DFT (r2SCAN) gives the (130) surface of Ba2ZnSi2O7 (space group C2/c) a γ_surf of 0.88 J/m2.
DFT (r2SCAN) predicts that the (31-2) face of Pr7SrCs24O24 (space group #8) has a γ_surf of 0.23 J/m2.
DFT (r2SCAN) predicts that the (011) surface of CsBe4(BO3)3 (space group Pnma) has a γ_surf of 0.83 J/m2.
DFT (r2SCAN) predicts that the (1-21) face of Nb2Sr6O11 (space group #1) has a γ_surf of 1.00 J/m2.
DFT (r2SCAN) predicts that the (110) face of Bi7Ni8CoY8 (space group #216) has a γ_surf of 1.31 J/m2.
r2SCAN+U gives the (1-10) face of Cr7BiNd8O24 (space group #2) a γ_surf of 1.35 J/m2.
DFT (r2SCAN) gives the (001) face of Magnéli phase V6O11 a γ_surf of 1.09 J/m2.
DFT (r2SCAN) predicts that the (130) face of CuZr4O2 (space group #63) has a γ_surf of 1.62 J/m2.